Compound, Symmetry, Functional, Mean atomic volume [Å3/atom]
AsSeCl, "P2_1/m, #11", MACE-MPA-0+D3(BJ) (machine-learned potential), 25.4
Cd4As3P5, P2, PET-OMAD-S (machine-learned potential), 22.8